Relaxed structures from a DFT study of the reaction O-H* + TaCl5 → O-TaCl4* + HCl (first ligand exchange) on hydroxylated hexagonal La2O3(0001), with 10.0 OH per nm²

They can include metastable forms and reference structures, such as a clean host or a free molecule. Learned potentials proposed many of the starting structures, and made any amorphous part.

A slab (Cl5H12La36O60Ta), relaxed in r2SCAN+rVV10 with the first 45 atoms held:
114
Lattice="11.7859 0 0 -5.893 10.2069 0 0 0 30" pbc="T T F"
O 1.963 1.134 6
O 5.891 1.134 6
O 9.82 1.134 6
O -0.001 4.536 6
O 3.927 4.536 6
O 7.856 4.536 6
O -1.966 7.938 6
O 1.963 7.938 6
O 5.891 7.938 6
La -0.001 2.267 6.603
La 3.928 2.267 6.603
La 7.856 2.267 6.603
La -1.965 5.67 6.603
La 1.963 5.67 6.603
La 5.892 5.67 6.603
La -3.93 9.072 6.603
La -0.001 9.072 6.603
La 3.928 9.072 6.603
O 3.926 0 8.106
O 7.855 0 8.106
O 11.784 0 8.106
O 1.962 3.402 8.106
O 5.891 3.402 8.106
O 9.82 3.402 8.106
O -0.002 6.805 8.106
O 3.926 6.805 8.106
O 7.855 6.805 8.106
La 1.96 1.131 9.585
La 5.888 1.131 9.585
La 9.817 1.131 9.585
La -0.005 4.533 9.585
La 3.924 4.533 9.585
La 7.853 4.533 9.585
La -1.969 7.936 9.585
La 1.96 7.936 9.585
La 5.888 7.936 9.585
O -0.004 2.265 10.241
O 3.924 2.265 10.241
O 7.853 2.265 10.241
O -1.968 5.668 10.241
O 1.96 5.668 10.241
O 5.889 5.668 10.241
O -3.933 9.07 10.241
O -0.004 9.07 10.241
O 3.924 9.07 10.241
O 5.873 1.054 12.014
O 1.903 1.16 12.025
O 9.87 1.201 12.034
O 5.891 7.914 11.95
O 3.97 4.57 12.102
O 7.774 4.58 12.059
O 1.947 7.9 12.13
O -1.902 7.873 12.167
O 0.006 4.563 12.319
La 3.904 2.224 12.68
La 7.837 2.24 12.698
La 5.883 5.768 12.742
La -3.977 9.082 12.712
La 0.024 9.075 12.668
La 4.003 9.13 12.725
La -0.002 2.22 12.782
La -2.073 5.61 12.773
La 2.059 5.651 12.786
O 6.026 9.873 14.144
O 5.802 2.782 14.203
O -4.023 7.153 14.329
O 4.05 7.308 14.28
O 3.628 0.116 14.408
O 8.114 0.249 14.359
O 2.494 3.196 14.365
O 9.126 3.345 14.367
H 5.905 3.63 14.698
O 0.069 8.614 15.022
O 1.769 5.807 15.204
O -1.626 5.882 15.165
O -0.121 2.334 15.27
O 5.867 5.214 15.264
La 1.917 1.297 15.712
La 5.876 7.814 15.732
La -2.103 8.073 15.73
La 5.893 0.749 15.769
La 9.554 1.435 15.89
La 8.079 4.766 15.93
La 2.204 8.029 15.853
La 0.009 4.524 16.035
La 3.723 4.535 15.959
O 7.373 2.506 16.591
O -4.085 9.327 16.74
O 4.401 9.473 16.666
O 4.137 2.164 16.77
O 3.836 6.63 17.168
O -1.879 3.541 17.299
O 1.801 10.026 17.264
O 1.788 3.513 17.374
O -1.001 9.456 17.502
H 7.381 2.494 17.556
O -3.385 6.711 17.577
O 0.206 7.194 17.621
H 4.132 9.348 17.583
H 4.062 2.113 17.728
H -0.225 8.125 17.703
H -4.168 9.169 17.689
H 4.133 6.734 18.079
H 1.346 9.941 18.108
H -2.001 3.708 18.241
H 1.852 3.397 18.326
H -1.562 9.589 18.274
H 0.057 6.789 18.486
Cl 6.73 4.614 18.753
Cl 5.987 7.907 19.065
Ta -3.75 6.619 19.372
Cl -1.7 5.476 19.826
Cl -2.768 8.666 20.025
Cl 7.321 6.11 21.576

A slab (Cl5H12La36O60Ta), relaxed in r2SCAN+rVV10 with the first 45 atoms held:
114
Lattice="11.7859 0 0 -5.893 10.2069 0 0 0 30" pbc="T T F"
O 1.963 1.134 6
O 5.891 1.134 6
O 9.82 1.134 6
O -0.001 4.536 6
O 3.927 4.536 6
O 7.856 4.536 6
O -1.966 7.938 6
O 1.963 7.938 6
O 5.891 7.938 6
La -0.001 2.267 6.603
La 3.928 2.267 6.603
La 7.856 2.267 6.603
La -1.965 5.67 6.603
La 1.963 5.67 6.603
La 5.892 5.67 6.603
La -3.93 9.072 6.603
La -0.001 9.072 6.603
La 3.928 9.072 6.603
O 3.926 0 8.106
O 7.855 0 8.106
O 11.784 0 8.106
O 1.962 3.402 8.106
O 5.891 3.402 8.106
O 9.82 3.402 8.106
O -0.002 6.805 8.106
O 3.926 6.805 8.106
O 7.855 6.805 8.106
La 1.96 1.131 9.585
La 5.888 1.131 9.585
La 9.817 1.131 9.585
La -0.005 4.533 9.585
La 3.924 4.533 9.585
La 7.853 4.533 9.585
La -1.969 7.936 9.585
La 1.96 7.936 9.585
La 5.888 7.936 9.585
O -0.004 2.265 10.241
O 3.924 2.265 10.241
O 7.853 2.265 10.241
O -1.968 5.668 10.241
O 1.96 5.668 10.241
O 5.889 5.668 10.241
O -3.933 9.07 10.241
O -0.004 9.07 10.241
O 3.924 9.07 10.241
O 5.909 1.032 12.021
O 9.882 1.158 12.016
O 5.905 7.952 11.961
O 1.878 1.175 12.058
O 4.007 4.568 12.065
O 7.806 4.551 12.115
O -1.968 7.917 12.139
O 1.885 7.876 12.145
O -0.012 4.568 12.241
La 3.927 2.217 12.695
La 7.883 2.205 12.673
La 2.065 5.614 12.745
La 5.894 5.788 12.736
La -3.994 9.115 12.745
La -0.025 9.063 12.676
La 3.957 9.081 12.724
La -0.021 2.272 12.797
La -2.059 5.644 12.758
O 5.958 2.747 14.225
O 4.013 7.111 14.245
O 9.339 3.108 14.307
O 2.627 3.294 14.338
O -4.091 7.274 14.269
O 5.577 9.87 14.341
O 3.683 0.29 14.395
O 8.21 0.012 14.464
H 5.887 3.627 14.676
O -1.769 5.775 15.126
O 1.6 5.918 15.114
O -0.046 8.639 15.056
O 5.931 5.179 15.225
O 0.149 2.421 15.284
La 9.971 1.267 15.724
La 2.132 8.046 15.722
La 5.854 0.766 15.765
La 3.708 4.735 15.827
La 5.899 7.722 15.775
La 2.188 1.458 15.938
La 8.09 4.461 15.871
La -2.169 7.981 15.898
La -0.022 4.641 16.168
O -4.29 9.36 16.519
O 7.669 2.098 16.676
O 4.449 2.571 16.721
O 7.93 6.536 17.135
O 3.837 6.759 17.105
O -1.788 10.076 17.284
O -1.885 3.642 17.35
O 1.958 3.723 17.357
O 3.973 9.571 17.42
O -0.286 7.033 17.478
H -4.186 9.324 17.479
H 7.838 2 17.625
H 4.348 2.403 17.664
H 0.352 8.418 17.74
O 0.896 9.298 17.685
H 7.803 6.623 18.084
H 3.808 6.93 18.053
H 9.825 3.268 18.234
H -1.457 10.006 18.184
H 1.98 3.6 18.311
Cl 0.116 1.289 18.444
H -0.48 6.757 18.381
H 1.411 9.377 18.5
Cl 6.07 8.066 19.079
Ta 4.399 9.784 19.188
Cl 8.648 1.295 19.559
Cl 2.845 8.168 19.973
Cl 11.111 0.037 21.382

A slab (Cl5H12La36O60Ta), relaxed in r2SCAN+rVV10 with the first 45 atoms held:
114
Lattice="11.7859 0 0 -5.893 10.2069 0 0 0 30" pbc="T T F"
O 1.963 1.134 6
O 5.891 1.134 6
O 9.82 1.134 6
O -0.001 4.536 6
O 3.927 4.536 6
O 7.856 4.536 6
O -1.966 7.938 6
O 1.963 7.938 6
O 5.891 7.938 6
La -0.001 2.267 6.603
La 3.928 2.267 6.603
La 7.856 2.267 6.603
La -1.965 5.67 6.603
La 1.963 5.67 6.603
La 5.892 5.67 6.603
La -3.93 9.072 6.603
La -0.001 9.072 6.603
La 3.928 9.072 6.603
O 3.926 0 8.106
O 7.855 0 8.106
O 11.784 0 8.106
O 1.962 3.402 8.106
O 5.891 3.402 8.106
O 9.82 3.402 8.106
O -0.002 6.805 8.106
O 3.926 6.805 8.106
O 7.855 6.805 8.106
La 1.96 1.131 9.585
La 5.888 1.131 9.585
La 9.817 1.131 9.585
La -0.005 4.533 9.585
La 3.924 4.533 9.585
La 7.853 4.533 9.585
La -1.969 7.936 9.585
La 1.96 7.936 9.585
La 5.888 7.936 9.585
O -0.004 2.265 10.241
O 3.924 2.265 10.241
O 7.853 2.265 10.241
O -1.968 5.668 10.241
O 1.96 5.668 10.241
O 5.889 5.668 10.241
O -3.933 9.07 10.241
O -0.004 9.07 10.241
O 3.924 9.07 10.241
O 5.896 1.043 12.011
O 1.881 1.183 12.039
O 3.996 4.584 12.046
O 5.931 7.931 11.999
O 9.875 1.162 12.07
O 7.823 4.591 12.078
O -1.963 7.874 12.146
O 1.903 7.874 12.113
O -0.035 4.58 12.274
La 3.931 2.234 12.678
La 7.846 2.231 12.678
La 5.866 5.75 12.708
La -0.008 9.065 12.672
La 3.936 9.06 12.725
La 0 2.264 12.761
La -2.058 5.62 12.822
La 2.061 5.631 12.774
La -3.949 9.135 12.767
O 5.909 2.825 14.17
O 4.06 7.061 14.218
O 3.652 0.372 14.337
O 5.649 9.834 14.327
O 8.059 0.044 14.37
O 9.142 3.222 14.387
O 2.672 3.32 14.367
H 5.973 3.691 14.642
O -3.928 7.631 14.582
O -0.165 8.591 14.999
O 1.623 5.869 15.11
O 0.131 2.401 15.192
O 6.085 5.26 15.206
O -1.84 5.711 15.309
La 9.864 1.284 15.617
La 5.845 0.775 15.714
La 5.8 7.841 15.691
La 3.8 4.765 15.831
La 2.215 1.496 15.853
La 1.948 8.02 15.928
La 8.077 4.456 16.124
La -2.062 7.889 16.062
La 0.028 4.581 16.21
O 7.63 2.143 16.681
O 4.457 2.565 16.67
O 4.269 9.532 17.025
O 3.764 6.755 17.145
O -2.015 10.091 17.165
O -1.645 3.116 17.285
O 0.09 6.923 17.297
O 1.98 3.632 17.35
O -5.015 10.022 17.396
O 7.521 6.99 17.464
O 1.194 9.773 17.478
H 5.774 9.918 17.491
H 7.666 1.731 17.555
H 4.464 2.505 17.632
H 3.829 9.319 17.855
H 3.998 6.843 18.077
H -2.004 10.068 18.128
H 9.889 3.094 18.212
H 0.642 9.375 18.158
H -4.597 9.704 18.213
H 2.175 3.6 18.291
H 0.006 6.921 18.256
Cl 6.156 4.64 18.658
Cl -2.249 5.542 18.945
Ta 7.398 6.675 19.263
Cl 5.371 7.815 19.692
Cl -3.227 8.68 19.856
Cl 7.509 5.816 21.469

A slab (Cl5H12La36O60Ta), relaxed in r2SCAN+rVV10 with the first 45 atoms held:
114
Lattice="11.7859 0 0 -5.893 10.2069 0 0 0 30" pbc="T T F"
O 1.963 1.134 6
O 5.892 1.134 6
O 9.82 1.134 6
O -0.001 4.536 6
O 3.927 4.536 6
O 7.856 4.536 6
O -1.966 7.938 6
O 1.963 7.938 6
O 5.892 7.938 6
La -0.001 2.267 6.603
La 3.928 2.267 6.603
La 7.856 2.267 6.603
La -1.965 5.67 6.603
La 1.963 5.67 6.603
La 5.892 5.67 6.603
La -3.93 9.072 6.603
La -0.001 9.072 6.603
La 3.928 9.072 6.603
O 3.926 0 8.106
O 7.855 0 8.106
O 11.784 0 8.106
O 1.962 3.402 8.106
O 5.891 3.402 8.106
O 9.82 3.402 8.106
O -0.002 6.805 8.106
O 3.926 6.805 8.106
O 7.855 6.805 8.106
La 1.96 1.131 9.585
La 5.888 1.131 9.585
La 9.817 1.131 9.585
La -0.005 4.533 9.585
La 3.924 4.533 9.585
La 7.853 4.533 9.585
La -1.969 7.936 9.585
La 1.96 7.936 9.585
La 5.888 7.936 9.585
O -0.004 2.265 10.241
O 3.924 2.265 10.241
O 7.853 2.265 10.241
O -1.968 5.668 10.241
O 1.96 5.668 10.241
O 5.889 5.668 10.241
O -3.933 9.07 10.241
O -0.004 9.07 10.241
O 3.924 9.07 10.241
O 1.937 1.146 11.949
O 5.886 1.072 12.011
O 9.861 1.141 11.973
O 5.88 7.964 11.986
O -1.925 7.903 12.075
O 1.928 7.923 12.131
O 7.821 4.547 12.215
O -0.012 4.578 12.158
O 3.94 4.556 12.192
La 0.008 2.215 12.746
La 3.874 2.202 12.684
La 7.903 2.182 12.698
La -2.012 5.677 12.705
La 1.99 5.655 12.735
La -3.955 9.094 12.731
La -0.024 9.097 12.674
La 5.877 5.798 12.751
La 3.964 9.118 12.754
O 5.888 2.783 14.146
O 0.209 0.1 14.152
O 3.683 0.135 14.268
O 2.024 3.047 14.316
O -4.065 7.119 14.283
O 4.052 7.259 14.296
O 8.123 0.205 14.374
O 9.623 3.001 14.385
H 5.852 3.623 14.666
O 0.003 8.607 15.011
O -1.621 5.791 15.069
O 1.693 5.778 15.114
O 5.814 5.168 15.219
La 8.09 4.647 15.639
La 5.829 0.748 15.719
La 1.952 1.091 15.699
La 3.649 4.591 15.822
La 5.908 7.599 15.853
La 2.088 7.961 15.887
La 9.491 1.319 16.033
La -1.983 7.897 16.045
La -0.027 4.571 16.181
O 4.025 2.276 16.446
O 7.295 2.516 16.604
O -0.034 2.074 16.703
O 4.37 9.327 16.665
O -4.142 9.136 16.757
O 3.898 6.611 17.141
O 7.875 6.43 17.21
O -2.167 3.8 17.299
O -0.016 6.778 17.27
O 1.734 9.99 17.27
H 4.035 2.252 17.413
O -1.296 9.786 17.42
H 7.348 2.56 17.566
O 1.998 4.128 17.643
H 4.079 9.161 17.57
H 0.094 2.062 17.663
H -4.111 9.185 17.719
H 3.812 6.47 18.093
H 1.229 9.934 18.088
H -1.786 10.19 18.145
H 7.895 6.239 18.153
H 0.108 6.852 18.223
H -2.049 3.842 18.253
Cl 2.228 1.447 18.973
Cl 4.645 3.988 19.017
Ta 2.242 3.917 19.442
Cl -0.107 3.793 19.808
Cl 2.232 6.216 19.953
Cl 2.72 3.276 21.667

A slab (Cl4H11La36O60Ta), relaxed in r2SCAN+rVV10 with the first 45 atoms held:
112
Lattice="11.7859 0 0 -5.893 10.2069 0 0 0 30" pbc="T T F"
O 1.963 1.134 6
O 5.891 1.134 6
O 9.82 1.134 6
O -0.001 4.536 6
O 3.927 4.536 6
O 7.856 4.536 6
O -1.966 7.938 6
O 1.963 7.938 6
O 5.891 7.938 6
La -0.001 2.267 6.603
La 3.928 2.267 6.603
La 7.856 2.267 6.603
La -1.965 5.67 6.603
La 1.963 5.67 6.603
La 5.892 5.67 6.603
La -3.93 9.072 6.603
La -0.001 9.072 6.603
La 3.928 9.072 6.603
O 3.926 0 8.106
O 7.855 0 8.106
O 11.784 0 8.106
O 1.962 3.402 8.106
O 5.891 3.402 8.106
O 9.82 3.402 8.106
O -0.002 6.805 8.106
O 3.926 6.805 8.106
O 7.855 6.805 8.106
La 1.96 1.131 9.585
La 5.888 1.131 9.585
La 9.817 1.131 9.585
La -0.005 4.533 9.585
La 3.924 4.533 9.585
La 7.853 4.533 9.585
La -1.969 7.936 9.585
La 1.96 7.936 9.585
La 5.888 7.936 9.585
O -0.004 2.265 10.241
O 3.924 2.265 10.241
O 7.853 2.265 10.241
O -1.968 5.668 10.241
O 1.96 5.668 10.241
O 5.889 5.668 10.241
O -3.933 9.07 10.241
O -0.004 9.07 10.241
O 3.924 9.07 10.241
O 5.864 1.054 12
O 1.878 1.169 12.038
O 9.889 1.173 12.042
O 5.906 7.953 11.96
O 7.794 4.548 12.074
O 3.968 4.572 12.124
O -1.881 7.867 12.135
O 1.935 7.918 12.133
O -0.015 4.545 12.215
La 3.886 2.216 12.685
La 7.847 2.192 12.701
La 2.013 5.65 12.734
La 5.898 5.786 12.692
La -3.931 9.078 12.719
La 0.006 9.098 12.681
La 3.988 9.107 12.745
La -0.018 2.254 12.812
La -2.066 5.612 12.767
O 4.066 7.187 14.235
O -5.699 9.912 14.205
O 5.804 2.705 14.265
O 2.44 3.206 14.329
O -3.923 7.127 14.28
O 3.63 0.185 14.387
O 8.162 0.186 14.401
O 9.143 3.197 14.36
H 5.913 3.608 14.658
O 5.916 5.186 15.111
O 1.675 5.871 15.116
O -0.028 8.78 15.058
O -1.57 5.731 15.165
O -0.099 2.404 15.459
La 1.846 1.192 15.628
La 3.731 4.724 15.672
La 5.928 7.777 15.69
La 5.779 0.832 15.87
La 9.582 1.424 15.944
La 8.071 4.67 15.872
La -2.013 7.874 15.877
La 2.067 8.068 15.881
La 0.091 4.633 16.327
O 7.377 2.484 16.723
O -4.028 9.221 16.672
O 4.517 9.507 16.745
O 3.954 2.233 16.873
O 3.869 6.811 17.051
O 7.926 6.609 17.282
O 0.027 6.942 17.274
O 1.615 9.942 17.329
O -1.904 3.636 17.415
H -4.198 9.015 17.597
H 4.185 9.211 17.6
H 7.205 2.449 17.675
O 2.332 4.129 17.762
O -1.534 9.538 17.81
H 3.966 6.515 17.963
H -2.404 9.939 17.98
H 7.838 6.517 18.235
H 0.013 7.238 18.189
H 1.459 10.194 18.246
H 9.642 3.604 18.346
Cl 5.361 4.546 18.404
Ta 3.488 2.978 18.55
H -0.973 9.972 18.503
Cl 1.827 1.212 18.823
Cl 5.511 1.438 19.425
Cl 3.179 3.532 20.827

A slab (Cl4H11La36O60Ta), relaxed in r2SCAN+rVV10 with the first 45 atoms held:
112
Lattice="11.7859 0 0 -5.893 10.2069 0 0 0 30" pbc="T T F"
O 1.963 1.134 6
O 5.891 1.134 6
O 9.82 1.134 6
O -0.001 4.536 6
O 3.927 4.536 6
O 7.856 4.536 6
O -1.966 7.938 6
O 1.963 7.938 6
O 5.891 7.938 6
La -0.001 2.267 6.603
La 3.928 2.267 6.603
La 7.856 2.267 6.603
La -1.965 5.67 6.603
La 1.963 5.67 6.603
La 5.892 5.67 6.603
La -3.93 9.072 6.603
La -0.001 9.072 6.603
La 3.928 9.072 6.603
O 3.926 0 8.106
O 7.855 0 8.106
O 11.784 0 8.106
O 1.962 3.402 8.106
O 5.891 3.402 8.106
O 9.82 3.402 8.106
O -0.002 6.805 8.106
O 3.926 6.805 8.106
O 7.855 6.805 8.106
La 1.96 1.131 9.585
La 5.888 1.131 9.585
La 9.817 1.131 9.585
La -0.005 4.533 9.585
La 3.924 4.533 9.585
La 7.853 4.533 9.585
La -1.969 7.936 9.585
La 1.96 7.936 9.585
La 5.888 7.936 9.585
O -0.004 2.265 10.241
O 3.924 2.265 10.241
O 7.853 2.265 10.241
O -1.968 5.668 10.241
O 1.96 5.668 10.241
O 5.889 5.668 10.241
O -3.933 9.07 10.241
O -0.004 9.07 10.241
O 3.924 9.07 10.241
O 5.873 1.043 12.009
O 1.882 1.162 12.047
O 5.903 7.957 11.958
O 9.876 1.165 12.057
O 3.984 4.577 12.114
O 7.792 4.552 12.072
O -1.892 7.868 12.133
O 1.94 7.917 12.137
O -0.022 4.566 12.214
La 3.898 2.219 12.674
La 7.837 2.2 12.698
La 2.025 5.647 12.732
La 5.901 5.794 12.709
La -3.937 9.068 12.72
La 0.002 9.082 12.694
La -0.015 2.272 12.767
La -2.079 5.617 12.79
La 3.989 9.091 12.759
O 5.783 2.73 14.29
O 2.483 3.214 14.314
O -3.943 7.193 14.299
O 4.1 7.171 14.258
O 6.047 9.881 14.256
O 3.682 0.196 14.362
O 8.14 0.185 14.432
O 9.108 3.209 14.365
H 5.936 3.643 14.655
O 5.974 5.18 15.135
O 1.695 5.878 15.088
O -0.018 8.748 15.083
O -1.631 5.731 15.183
O -0.091 2.422 15.282
La 1.855 1.186 15.571
La 3.762 4.702 15.672
La 5.95 7.777 15.746
La 5.758 0.804 15.815
La 9.685 1.403 15.844
La -2.035 7.873 15.94
La 2.078 8.024 15.934
La 8.079 4.608 15.953
La 0.102 4.608 16.269
O -4.031 9.267 16.729
O 7.46 2.307 16.752
O 4.286 9.425 16.77
O 3.831 2.052 16.991
O 3.932 6.72 17.108
O 7.904 6.58 17.289
O 0.039 6.867 17.273
O -1.867 3.554 17.382
O 2.246 4.136 17.532
O 1.277 9.706 17.556
H 7.307 2.405 17.7
H 4.184 9.089 17.667
H -4.043 9.348 17.689
O -1.224 9.447 17.776
H -0.225 9.388 17.935
H 3.976 6.383 18.011
H 7.821 6.668 18.242
H 0.07 7.08 18.21
H -1.907 3.436 18.336
H 1.715 10.135 18.295
Cl 1.057 1.599 18.531
Ta 3.157 2.901 18.539
Cl 5.299 4.154 18.457
H -1.571 10.029 18.495
Cl 4.076 1.119 20.001
Cl 2.689 4.092 20.554

A slab (Cl4H11La36O60Ta), relaxed in r2SCAN+rVV10 with the first 45 atoms held:
112
Lattice="11.7859 0 0 -5.893 10.2069 0 0 0 30" pbc="T T F"
O 1.963 1.134 6
O 5.892 1.134 6
O 9.82 1.134 6
O -0.001 4.536 6
O 3.927 4.536 6
O 7.856 4.536 6
O -1.966 7.938 6
O 1.963 7.938 6
O 5.892 7.938 6
La -0.001 2.267 6.603
La 3.928 2.267 6.603
La 7.856 2.267 6.603
La -1.965 5.67 6.603
La 1.963 5.67 6.603
La 5.892 5.67 6.603
La -3.93 9.072 6.603
La -0.001 9.072 6.603
La 3.928 9.072 6.603
O 3.926 0 8.106
O 7.855 0 8.106
O 11.784 0 8.106
O 1.962 3.402 8.106
O 5.891 3.402 8.106
O 9.82 3.402 8.106
O -0.002 6.805 8.106
O 3.926 6.805 8.106
O 7.855 6.805 8.106
La 1.96 1.131 9.585
La 5.888 1.131 9.585
La 9.817 1.131 9.585
La -0.005 4.533 9.585
La 3.924 4.533 9.585
La 7.853 4.533 9.585
La -1.969 7.936 9.585
La 1.96 7.936 9.585
La 5.888 7.936 9.585
O -0.004 2.265 10.241
O 3.924 2.265 10.241
O 7.853 2.265 10.241
O -1.968 5.668 10.241
O 1.96 5.668 10.241
O 5.889 5.668 10.241
O -3.933 9.07 10.241
O -0.004 9.07 10.241
O 3.924 9.07 10.241
O 1.883 1.161 12.029
O 5.87 7.933 11.969
O 5.901 1.067 12.065
O 9.887 1.143 12.067
O 3.943 4.596 12.093
O 7.803 4.55 12.055
O -1.924 7.886 12.053
O 1.96 7.903 12.119
O 0.008 4.585 12.357
La -0.019 9.048 12.62
La 3.888 2.238 12.659
La 7.886 2.243 12.681
La 5.916 5.755 12.729
La -3.927 9.059 12.724
La -0.008 2.257 12.79
La -2.104 5.679 12.812
La 2.055 5.662 12.803
La 3.981 9.073 12.767
O 5.844 2.975 14.137
O 7.715 6.984 14.081
O 3.739 0.239 14.304
O -5.619 9.786 14.329
O 2.502 3.181 14.363
O 9.206 3.212 14.364
O 4.027 7.341 14.412
O 8.094 0.166 14.511
H 5.877 3.815 14.672
O 0.023 8.406 14.857
O -1.685 5.824 15.2
O -0.094 2.259 15.251
O 1.86 5.782 15.279
La 5.851 0.801 15.446
O 5.814 5.26 15.375
La 1.935 1.211 15.712
La 6.06 7.791 15.66
La 3.706 4.444 15.94
La 8.06 4.619 15.897
La 1.99 8.003 15.92
La 9.674 1.372 15.955
La 0.022 4.492 16.068
La -1.758 7.843 16.271
O 7.362 2.34 16.618
O 4.172 2.045 16.699
O -3.726 9.248 16.769
O 4.078 9.201 16.805
O -1.893 3.527 17.302
O -3.679 6.528 17.269
O 0.151 9.5 17.266
O 1.861 3.479 17.352
O -0.003 6.6 17.383
H 7.433 2.127 17.56
H 4.24 2.075 17.659
H -4.063 9.177 17.67
H 7.615 6.831 18.04
H 9.777 3.339 18.24
H 0.443 9.736 18.155
H 1.794 3.206 18.271
O 4.805 5.089 18.306
H 5.284 5.944 18.338
H 0.269 6.809 18.28
O 5.766 7.742 18.276
Cl 0.124 0.772 18.356
Ta 4.54 9.008 18.626
Cl 8.616 0.692 18.909
Cl 2.698 7.415 18.866
H 4.18 5.168 19.036
Cl 4.792 9.135 20.974

A slab (Cl5H12La36O60Ta), relaxed in r2SCAN+rVV10 with the first 45 atoms held:
114
Lattice="11.7859 0 0 -5.893 10.2069 0 0 0 30" pbc="T T F"
O 1.963 1.134 6
O 5.891 1.134 6
O 9.82 1.134 6
O -0.001 4.536 6
O 3.927 4.536 6
O 7.856 4.536 6
O -1.966 7.938 6
O 1.963 7.938 6
O 5.891 7.938 6
La -0.001 2.267 6.603
La 3.928 2.267 6.603
La 7.856 2.267 6.603
La -1.965 5.67 6.603
La 1.963 5.67 6.603
La 5.892 5.67 6.603
La -3.93 9.072 6.603
La -0.001 9.072 6.603
La 3.928 9.072 6.603
O 3.926 0 8.106
O 7.855 0 8.106
O 11.784 0 8.106
O 1.962 3.402 8.106
O 5.891 3.402 8.106
O 9.82 3.402 8.106
O -0.002 6.805 8.106
O 3.926 6.805 8.106
O 7.855 6.805 8.106
La 1.96 1.131 9.585
La 5.888 1.131 9.585
La 9.817 1.131 9.585
La -0.005 4.533 9.585
La 3.924 4.533 9.585
La 7.853 4.533 9.585
La -1.969 7.936 9.585
La 1.96 7.936 9.585
La 5.888 7.936 9.585
O -0.004 2.265 10.241
O 3.924 2.265 10.241
O 7.853 2.265 10.241
O -1.968 5.668 10.241
O 1.96 5.668 10.241
O 5.889 5.668 10.241
O -3.933 9.07 10.241
O -0.004 9.07 10.241
O 3.924 9.07 10.241
O 5.873 1.053 12.013
O 1.903 1.16 12.025
O 9.87 1.201 12.035
O 5.891 7.915 11.95
O 3.97 4.57 12.102
O 7.774 4.58 12.059
O 1.947 7.9 12.131
O -1.902 7.872 12.167
O 0.006 4.563 12.318
La 3.905 2.223 12.68
La 7.836 2.24 12.698
La 5.883 5.768 12.742
La -3.977 9.082 12.712
La 0.024 9.075 12.669
La 4.003 9.131 12.725
La -0.002 2.22 12.782
La -2.073 5.61 12.773
La 2.059 5.65 12.786
O 6.028 9.876 14.143
O 5.802 2.779 14.205
O -4.024 7.153 14.328
O 4.051 7.31 14.28
O 3.628 0.114 14.408
O 8.113 0.249 14.359
O 2.496 3.195 14.365
O 9.124 3.344 14.367
H 5.904 3.628 14.698
O 0.069 8.611 15.023
O 1.771 5.805 15.204
O -1.627 5.882 15.167
O -0.122 2.338 15.271
O 5.866 5.213 15.262
La 1.916 1.297 15.71
La 5.876 7.812 15.733
La -2.104 8.073 15.729
La 5.893 0.747 15.771
La 9.554 1.436 15.89
La 8.078 4.765 15.93
La 2.205 8.028 15.852
La 0.009 4.527 16.04
La 3.724 4.532 15.962
O 7.373 2.505 16.593
O -4.085 9.328 16.74
O 4.4 9.473 16.663
O 4.136 2.161 16.771
O 3.837 6.63 17.167
O -1.88 3.541 17.299
O 1.802 10.023 17.265
O 1.788 3.512 17.375
O -1 9.45 17.503
H 7.38 2.495 17.558
O -3.394 6.712 17.576
O 0.207 7.188 17.622
H 4.131 9.349 17.58
H 4.059 2.109 17.73
H -0.225 8.119 17.703
H -4.166 9.17 17.689
H 4.133 6.734 18.078
H 1.347 9.938 18.109
H -2.002 3.708 18.242
H 1.853 3.393 18.327
H -1.561 9.584 18.276
H 0.063 6.787 18.49
Cl 6.715 4.617 18.747
Cl 5.98 7.913 19.064
Ta -3.76 6.618 19.37
Cl -1.713 5.472 19.828
Cl -2.778 8.665 20.024
Cl 7.307 6.108 21.573
